Simulation summary

| compound | space group | case | functional | remark | result |
|---|---|---|---|---|---|
| hexagonal Al<sub>3</sub>ReSi<sub>2</sub>Zr<sub>3</sub> | P-62m | +3% uniaxial strain along [0001] | DFT-r2SCAN | - | electronic DOS in a window of about ±0.2 eV centered on the Fermi energy 0.506 states/eV per atom; strain energy 9.076 meV atom⁻¹; axial stress under uniaxial loading (tensile positive) 5.759 GPa |
| trigonal Mg<sub>3</sub>Pd<sub>4</sub>Sn<sub>2</sub> | P-3m1 | - | DFT-PBEsol | - | electronic DOS in a window of about ±0.2 eV centered on the Fermi energy 0.299 states/eV per atom |
| cubic niobium monosulfide | Fm-3m | - | HSEsol | - | electronic DOS in a window of about ±0.2 eV centered on the Fermi energy 0.784 states/eV per atom; ⟨v<sub>F</sub>⟩ 8.061 10⁵ m/s |
| CsAgF4 | P4/mmm | - | DFT (LDA) | - | electronic DOS in a window of about ±0.2 eV centered on the Fermi energy 0.196 states/eV per atom |
| hexagonal C<sub>2</sub>SiW | P6<sub>3</sub>mc | - | DFT (LDA) | - | electronic DOS in a window of about ±0.2 eV centered on the Fermi energy 0.457 states/eV per atom |
| SrMg6Al2 | P4/mmm | +1.5% biaxial strain in the (001) plane | rSCAN | doubtful | electronic DOS in a window of about ±0.2 eV centered on the Fermi energy 0.338 states/eV per atom; strain energy 1.756 meV atom⁻¹ |
| cubic Al<sub>3</sub>Fe<sub>5</sub> | Im-3m | - | DFT-HSE06 | - | electronic DOS in a window of about ±0.2 eV centered on the Fermi energy 0.218 states/eV per atom; spin polarization near the Fermi level 4.36 %; largest local magnetic moment (spin contribution) 3.020 μ_B |
| tetragonal LuPdSn<sub>2</sub> | P4/nmm | - | optPBE-vdW | - | electronic DOS in a window of about ±0.2 eV centered on the Fermi energy 0.516 states/eV per atom |